Computed values

HSE06 ΔSCF on r²SCAN geometries gives an In atom (with a share of the trapped electrons; neighbours O at 2.16, 2.30, 2.33 and 2.42 Å; nearest metal Zn at 2.66 Å; 3.46 Å from the defect) at interstitial H (charge -1; as a hydroxyl; nearest metals Zn at 2.3 Å, Zn at 2.6 Å, Zn at 2.6 Å, In at 2.7 Å and Zn at 2.9 Å) in InGaZnO₄ (amorphous, quench rate = 3 K/ps) (remark: not checked against measurements; a learned potential made the glass; metals trap two of the electrons, and in HSE06 such forms are almost never as stable as charge +1; includes a lasting rearrangement of the glass; without the cell's charged background, about 0.2 eV higher per unit of positive charge) an In 3d chemical shift in binding energy, referenced to the average of all In sites in the defect-free film of -0.15 eV.